DFT results

crystal & space group & system & functional & result \\
\hline
RbGd2Ag3Te5 & Cmcm & - & HSE06 & computed E$_g$^dir 1.54 eV; computed band-gap energy (incl. SOC) 1.37 eV \\
Sr$_8$CaCu$_4$Re$_3$O$_{24}$ & Pm$\bar{3}$m & - & r2SCAN+U & average net Bader charge per Sr atom 1.65 e; average net Bader charge per Ca atom 1.56 e; average net Bader charge per Cu atom 1.28 e; average net Bader charge per Re atom 3.13 e; average net Bader charge per O atom -1.22 e \\
Cs$_2$MnP$_2$Se$_6$ & P2$_1$/c & - & r2SCAN+rVV10 & hole eff. mass (16° from a) 4.0 m0; b-axis hole effective mass 6.7 m0; hole mass 16° off the ab-plane normal 20 m0 \\
NaCdAlF$_6$ & Pnma & - & r2SCAN & formation energy from the elements -3.2 eV per atom \\
Mg$_5$Pt$_6$Sb & Immm & - & r2SCAN & formation energy from the elements -0.8 eV per atom \\
La$_4$IrCu & P2$_1$/m & - & r2SCAN & real part of the dielectric function at 633 nm -9.9; absorptive part ε$_2$ of the complex permittivity for 633 nm light 15 \\
LaAgAl & Imm2 & - & r2SCAN & spectral extent of optical hyperbolicity 0.00 eV; average interband ε₂ between 800 and 2500 nm 38 \\
Sc6Ni16Si7 & Fm-3m & - & r2SCAN & magnetic moment at the Sc site 0.03 Bohr magnetons \\
V$_3$C$_2$ & R$\bar{3}$c & - & r2SCAN & orbital-resolved DOS at E$_F$ for V 3d (eV⁻¹ per V atom) 1.06; orbital-resolved DOS at E$_F$ for C 2p (eV⁻¹ per C atom) 0.12 \\
Ba$_2$AuZn$_4$Ge$_3$ & P$\bar{4}$m2 & - & r2SCAN & compression modulus 62 GPa \\
RbNiUSe$_3$ & Cmcm & - & r2SCAN+rVV10 & bare plasma frequency ω$_{pl}$ 1.31 eV; rms Fermi velocity ⟨v_F²⟩^(1/2) 2.34 ×10⁵ m/s; resistivity–mean free path product (ρλ) 68.6 ×10⁻¹⁶ Ω m²; min. plasma freq. 0.14 eV; largest intraband plasma frequency 2.09 eV; resistivity–mean free path product along the best axis 27.5 ×10⁻¹⁶ Ω m² \\
Fr$_4$Mg$_3$H$_{10}$ & Cmce & - & r2SCAN & mean Fr Bader volume 41.5 Å³; mean Mg Bader volume 6.1 Å³; mean H Bader volume 14.5 Å³ \\
GdV$_2$Al$_{20}$ & Fd$\bar{3}$m & 155Gd Mössbauer spectroscopy & r2SCAN & isomer shift δ at the Gd site referred to a source embedded in SmPd$_3$ 0.57 mm/s \\
LiNiPaO$_4$ & Imma & - & r2SCAN+U & effective electron mass in the b direction 3.9 m0 \\
LaYPd$_4$Ga$_2$ & P$\bar{6}$m2 & - & r2SCAN & mean La Bader volume 21.9 Å³; mean Y Bader volume 15.1 Å³; mean Pd Bader volume 21.4 Å³; mean Ga Bader volume 16.9 Å³ \\
Ba$_2$V$_3$F$_{10}$ & C2/m & - & r2SCAN+U & effective electron mass in the b direction 0.52 m0; electron effective mass at 25° from the normal to the ab plane 0.54 m0; effective mass of electrons at an angle of 6° to [10$\bar{1}$] 0.59 m0 \\